Calculated properties

r2SCAN+U predicts that the titanium tantalum oxide TiTaO4 (P-1, no. 2) has a twist of the spin spiral of 297 ° per nm and a period of the spin spiral of 12 Å.
r2SCAN+U predicts that the iron tungsten oxide Fe3WO6 (R-3, no. 148) (remark: with a gain too small to trust) has a twist of the spin spiral of 322 ° per nm and a period of the spin spiral of 11 Å.
r2SCAN gives LuMnO3 (Pnma) (remark: with a gain too small to trust) a twist of the spin spiral of 129 ° per nm, a period of the spin spiral of 28 Å and an angle from collinear of the spiral's nearest spins that turn of 37 °.
r2SCAN predicts that MnIr2 (P-3m1) has a twist of the spin spiral of 880 ° per nm, a period of the spin spiral of 4 Å and an angle from collinear of the spiral's nearest spins that turn of 60 °.